DFT results

## ordered In<sub>0.5</sub>Ga<sub>0.5</sub>As<sub>0.75</sub>Sb<sub>0.25</sub> [Cm], (010) slab, film 10.6 angstroms in thickness
PET-OMAD-S (machine-learned potential) results
surface energy: 0.48 J/m2

## ferroelectric lithium niobate [R3c], (11-20) slab, film 10.4 angstroms in thickness
DFT (LDA) results
remark: doubtful: it includes the strain energy of another functional's geometry
surface energy: 1.48 J/m2

## AgSr<sub>2</sub>O<sub>4</sub> [I4/mmm], (001) slab, film 6.2 angstroms in thickness
MACE-MPA-0 (machine-learned potential) results
surface energy: 0.62 J/m2

## cuprite cuprous oxide, (111) slab, film 5.0 angstroms in thickness
DFT-PBE results
surface energy: 0.73 J/m2

## KSbO2 [C2/c], (001) surface, 6.9 Å film
LAK results
remark: doubtful: it includes the strain energy of another functional's geometry
surface energy: 0.37 J/m2

## InI (indium(I) iodide) [Cmcm], (001) slab, film 4.7 angstroms in thickness
DFT-r2SCAN results
surface energy: 0.12 J/m2

## wurtzite zinc telluride [P6<sub>3</sub>mc], (10-10) slab, film 7.5 angstroms in thickness
RPBE+D3 results
remark: doubtful: it includes the strain energy of another functional's geometry
surface energy: 0.31 J/m2
observed: ZnTe (F-43m): surface energy = 0.56 J/m² ((110) face, fracture energy, fracture experiments)

## ordered In<sub>0.5</sub>Ga<sub>0.5</sub>Te [R-3m], (11-20) slab, film 8.5 angstroms in thickness
vdW-DF-cx results
surface energy: 0.38 J/m2

## ordered PbS<sub>0.6</sub>Se<sub>0.4</sub> [R-3m], (11-20) slab, film 6.3 angstroms in thickness
PET-OMat-S (machine-learned potential) results
surface energy: 0.50 J/m2

## ordered Mg<sub>0.5</sub>Zn<sub>0.5</sub>Te [Pmn2<sub>1</sub>], (100) slab, film 6.7 angstroms in thickness
MACE-MPA-0 (machine-learned potential) results
surface energy: 0.22 J/m2

## Ba3P4 [Fdd2], (010) surface, 13.8 Å film
DFT-PBE results
surface energy: 0.45 J/m2

## fcc gold, (111) slab, film 11.8 angstroms in thickness
LDA (VWN) results
remark: doubtful: it includes the strain energy of another functional's geometry
surface energy: 1.21 J/m2
observed: Au (fcc, Fm-3m): mean surface energy = 1.4 J/m²

## Ni2Cu3Al5 [P4/mmm], (110) surface, 6.2 Å film
SevenNet-0 (machine-learned potential) results
surface energy: 1.04 J/m2

## Ag<sub>2</sub>Sr [Imma], (110) slab, film 10.3 angstroms in thickness
DFT-PBE results
surface energy: 0.69 J/m2

## Heusler InMnNi<sub>2</sub>, (110) slab, film 4.2 angstroms in thickness
RPBE results
remark: doubtful: it includes the strain energy of another functional's geometry
surface energy: 1.21 J/m2

## Ga<sub>2</sub>InP<sub>2</sub>As [Cm], (010) slab, film 8.0 angstroms in thickness
vdW-DF results
remark: doubtful: it includes the strain energy of another functional's geometry
surface energy: 0.63 J/m2